Computed values

(101) surface of α-cristobalite SiO2 with a single-silanol density of 4.9 nm⁻², etch step (*CH2)SiF(CH3)2 + HF(g) + H2O(g) → *CH3 + H2O(g) + SiF2(CH3)2(g) (HF breaking the last Si-C back bond, with H2O as the proton's relay), lateral cell size: 1.63 nm² | RPBE//r2SCAN+rVV10 (remark: not checked against measurements) | co-adsorption energy of the two reactant molecules (negative if bound): -0.79 eV | energy of reaction for infinitely separated reactants and products: -1.53 eV | overall reaction energy at the best site identified (reactants and products both separated): -1.57 eV | reaction energy ΔE_r (free reactants to adsorbed products, desorption excluded): -1.63 eV | total desorption energy of the two gaseous products: 0.10 eV